Computed values

We ran HSE06 on a neutral Y vacancy (17-fold site) in Y3Ru2Al9 (Immm) (42-atom cell, from the pure elements) (remark: doubtful: it includes the strain energy of another functional's geometry) and found that its defect formation energy is 4.68 eV.
When orthorhombic Zr3GaC (zirconium gallium carbide) (Cmcm) is calculated with HISS, the volume per atom is 17.6 Å³ per atom.
We ran HSE06 on the (0001) face of rhombohedral intermetallic MgPd4Sn2 (R-3m) (14.5-Å-thick slab) and found that its density of electronic states g(E) within roughly 0.2 eV on either side of the Fermi level is 0.410 states/eV per atom.
When a (100)-oriented film of CaFeC (calcium iron carbide) (approximately 12 Å thick, indexed in the ordered unit cell, with Y on the outermost Ca sites) is calculated with PBEsol, the work function φ is 3.70 eV.
When a Zn atom occupying a Tl lattice site (Zn_Tl) in cubic PdAgTl2Cl6 (palladium silver thallium chloride) (Fm-3m) (substitution level 1/8) is calculated with PBEsol (remark: doubtful), the density of electronic states g(E) within roughly 0.4 eV on either side of the Fermi level is 0.301 states/eV per atom.
We ran r2SCAN on a neutral Cl interstitial in Rb2PdF2Cl2 (Pmm2) (28-atom cell) and found that its total spin moment per cell is 1 Bohr magnetons and its largest atomic spin magnetic moment is 0.351 Bohr magnetons.
When monoclinic SrV2O6 (strontium metavanadate) (C2/c) is calculated with PBEsol+U, the conduction-band effective mass is 2.48 m_e.
When a neutral Ti-on-Al antisite (Ti_Al) in monoclinic TiAlTa2C4 (titanium aluminum tantalum carbide) (P2/m) (32-site supercell) is calculated with r2SCAN, the density of electronic states g(E) within roughly 0.4 eV on either side of the Fermi level is 0.230 states/eV per atom.